| Crystal | Symmetry | System | Theory | Theoretical direct band gap [eV] |
|---|---|---|---|---|
| Cd2Pb3S3Se2 | Imm2, no. 44 | on the lattice of Mg2Pb3S3Se2 | HSE | 1.279 |
| C10H8BrN3O2 | P21/m | -1% biaxial strain in the (001) plane | EV93 | 2.480 |
| monoclinic aluminium niobate | C2/m, no. 12 | -1.6% uniaxial strain along [010] | GGA-PBEsol | 3.856 |
| KSbTe2 | R3m, no. 160 | on the lattice of RbSbTe2 | HSE | 1.648 |
| CsAlS2 | C2/c | -2.25% uniaxial strain along [010] | r²SCAN | 4.156 |
| SeBr3 | Cm, no. 8 | - | vdW-DF | 0.747 |
| BaSnF6 | Fm-3m | - | HSE | 8.134 |
| weberite-type La3NbO7 | Pnma, no. 62 | -1.2% biaxial strain in the (100) plane | optPBE-vdW | 3.059 |